cubic PbTiO3 (space group Pm-3m) was studied in r²SCAN, where its computed energy band gap equals 1.96 eV. trigonal ordered InSe0.5S0.5 (space group P-3m1) ((0001) biaxial strain, ε_∥ = -4.5%, ε_⊥ = 0) was studied in PET-OMAD-S+D3(BJ) (machine-learned potential), where its energy difference ΔE with respect to the unstrained lattice equals 36.57 meV per atom and its average in-plane stress (tensile positive) equals -5.489 GPa.